DFT results

Crystal & Symmetry & Case & Theory & Remark & Calculated band gap Eg [eV] & experiment \\
\hline
AlNbO4 & C2/c & (010) slab, d_slab = 10.1 Å & hybrid DFT (HSE06) & - & 4.48 & - \\
Hf2TaRu & P4/mmm & (110) slab, d_slab = 11.3 Å & hybrid DFT (HSE06) & - & 0.00 & - \\
BaIrO3 & P63mc & (10-10) slab, d_slab = 19.8 Å & DFT (r2SCAN) & - & 0.00 & bulk BaIrO3 (9R, C2/m): optical gap 0.15 eV (single crystal, approximate, gap opening below the 180 K magnetic transition) \\
SrAu2Cu & R-3m & (11-20) slab, d_slab = 11.1 Å & hybrid DFT (HSE06) & - & 0.00 & - \\
RuCoNi2 & R-3m & - & PBEsol+SOC & - & 0.00 & - \\
ordered SnSe0.25Te0.75 & P2/c & (110) slab, d_slab = 11.1 Å & HISS & - & 0.78 & - \\
RhPd4Ni4 & I4/mmm & - & hybrid DFT (HSE06) & - & 0.00 & - \\
PdPbF6 & R-3m & - & hybrid DFT (HSE06) & - & 3.54 & - \\
Ti3Ga & Pmmn & - & hybrid DFT (HSE06) & - & 0.00 & - \\
SrLaCuSe3 & P21/m & (010) slab, d_slab = 8.2 Å & HISS+SOC & - & 2.81 & - \\
CdBe2HgTe4 & I-4 & - & WC & - & 1.21 & - \\
Sr2MgSn & Fm-3m & (110) slab, d_slab = 8.5 Å & DFT (LDA) & - & 0.00 & - \\
Ir7Rh3 & C2/m & (010) slab, d_slab = 5.7 Å & HSE03 & - & 0.00 & - \\
BaMgAgGa & R3m & (11-20) slab, d_slab = 7.0 Å & HSE03+SOC & - & 0.00 & - \\
Ag3AuSn2S4Te2 & P1 & - & hybrid DFT (HSE06) & - & 1.55 & - \\
BeCdHgS3 & P3m1 & (11-20) slab, d_slab = 5.8 Å & hybrid DFT (HSE06) & - & 2.73 & - \\
Ba3LaO4 & Pmn21 & - & hybrid DFT (HSE06) & - & 0.00 & - \\
TaNiP & Pnma & (100) slab, d_slab = 12.1 Å & r2SCAN+rVV10 & - & 0.00 & - \\
PbF3 & - & thin (001)-oriented layer, thickness ≈ 9 Å, Br substituted for the outermost F & DFT (LDA) & - & 1.92 & - \\
Mg2B & P-3m1 & (11-20) surface, 9.4 Å film & hybrid DFT (HSE06) & - & 0.00 & - \\
MnZrS3 & P21/m & - & PBEsol+DMFT & - & 0.65 & - \\
Nb2Au & Fmmm & - & hybrid DFT (HSE06) & - & 0.00 & - \\
Ca2H3Br & P-3m1 & (10-10) surface, 10.0 Å film & GW (G₀W₀@r2SCAN) & doubtful & 3.98 & - \\
ZrSnO4 & C2/c & - & DFT (r2SCAN) & - & 4.04 & - \\
Ba3Au & Cmcm & (110) slab, d_slab = 4.2 Å & hybrid DFT (HSE06) & - & 0.00 & - \\
In4P2AsSb & P3m1 & (11-20) slab, d_slab = 8.6 Å & HISS & - & 1.92 & - \\
TiNbO4 & Pmma & (100) surface, 7.8 Å film & DFT-PBEsol & - & 0.00 & - \\
Sn2PtS6 & R-3 & - & evGW0@r2SCAN & - & 2.83 & - \\
NiAl & P3m1 & (11-20) slab, d_slab = 5.4 Å & DFT (r2SCAN) & - & 0.00 & bulk NiAl (CsCl structure, Pm-3m): band gap 0 eV (metallic, no gap) \\
KLiO & Cmce & (001) slab, d_slab = 12.8 Å & HISS & - & 3.87 & - \\
VNiPtSi3 & I212121 & - & PBEsol+DMFT & - & 0.00 & - \\
BaRh2Sn & P63/mmc & (10-10) slab, d_slab = 11.8 Å & HISS & - & 0.00 & - \\